HSE06 predicts that an ultrathin sheet of AlBCO (remark: doubtful) has an electron affinity (EA) of 2.8 eV.

revTPSS gives Bi₂SbSe₃ (space group P3m1) (remark: doubtful: it includes the strain energy of another functional's geometry) a formation energy from the elements of -0.3 eV per atom.